We ran ωB97M-V//r2SCAN+rVV10 on the reaction O-SiMe2(OMe)* + O3 → O-SiMe(OMe)(OOOMe)* (oxidant's insertion; following O-H* + SiMe2(OMe)2 → O-SiMe2(OMe)* + MeOH; the grafted Si is bonded to one O of the surface) on α-cristobalite SiO2(101) with 4.9 single silanols per nm² (1.63 nm² cell) (remark: not checked against measurements) and found that its adsorption energy before reaction (negative if bound) is -0.27 eV and its reaction energy (from the separated reactants to the product) is -3.29 eV.
When the etch step (*Si)3SiBr + MeOH(g) → (*Si)3Si(OCH3) + HBr(g) (MeOH replacing Br) on Br-terminated Si(111) (one Br per surface Si atom) (1.15 nm² cell) is calculated with HSE06-D3(BJ)//r2SCAN+rVV10 with a ωB97M-V cluster correction (remark: not checked against measurements), the adsorption energy before reaction (negative if bound) is -0.22 eV, the reaction energy (from the separated reactants to the separated products) is 0.15 eV, the reaction energy (from the separated reactants to the adsorbed products, before desorption) is -0.08 eV and the desorption energy of the gaseous product is 0.23 eV.
We ran HSE06-D3(BJ)//r2SCAN+rVV10 with a ωB97M-V cluster correction on the etch step (*Ge)2(*GeH)Ge• + CH3F(g) → (*Ge)2(*GeH)GeF + CH3(g) (the dangling bond taking F from CH3F) on (100) germanium with a 2×1 dimer reconstruction and every dimer atom singly H-terminated (1.28 nm² cell) (remark: not checked against measurements) and found that its adsorption energy before reaction (negative if bound) is -0.21 eV, its reaction energy (from the separated reactants to the separated products) is 0.09 eV, its reaction energy (from the separated reactants to the adsorbed products, before desorption) is -0.10 eV and its desorption energy of the gaseous product is 0.19 eV.